Computed values

r2SCAN meta-GGA run on Ca4O9Ta2 [P2_1/c] finished: electron-polaron mass m_pol = 3.1 m_0
r2SCAN meta-GGA run on N2W [Fd-3m] finished: electron-polaron mass m_pol = 0.27 m_0, polaronic hole mass = 0.62 m_0